Simulation summary

* Sc₃AlN₄ in P4̄3m: SevenNet-0+D3(BJ) (machine-learned potential) (remark: without LO-TO splitting) top optical phonon 688 cm⁻¹
* KScSTe in R3m: PBE (remark: without LO-TO splitting) top optical phonon 279 cm⁻¹
* NbTa2O6 in P-3m1, -1.2% biaxial strain in the (0001) plane: CHGNet 0.3.0 (machine-learned potential) (remark: without LO-TO splitting) top optical phonon 536 cm⁻¹
* Pb₂SSe in P4/mmm, +1% uniaxial strain along [001]: PBEsol (remark: without LO-TO splitting) top optical phonon 92 cm⁻¹
* CaCuP in P6₃/mmc, +1.5% uniaxial strain along [0001]: PET-OMAD-S (machine-learned potential) (remark: without LO-TO splitting) top optical phonon 302 cm⁻¹
* Ti3HfCN3 in Amm2: PET-OMat-S (machine-learned potential) (remark: without LO-TO splitting) top optical phonon 699 cm⁻¹
* AgGaOSe in R3m: MACE-MPA-0 (machine-learned potential) (remark: without LO-TO splitting) top optical phonon 325 cm⁻¹
* rock-salt TiN in Fm-3m: r²SCAN+rVV10 (remark: without LO-TO splitting) top optical phonon 531 cm⁻¹